In experiments on unstrained Co2MnSi (L2_1 Heusler, Fm-3m), the saturation moment per atom is 1.25 μB. We ran PBEsol+SOC on L21 Co2MnSi (under biaxial strain of +1% in the (001) plane, other dimensions fixed) and found that its magnetic moment per atom is 1.25 μB/atom. When Co2AlSi (Fm-3m) (+0.8% biaxial strain in the (110) plane) is calculated with vdW-DF2, the magnetic moment per atom is 0.29 μB/atom.